C7 Si1 [Amm2, no. 38] by DFT (PBE) => volume 7 Å³ per atom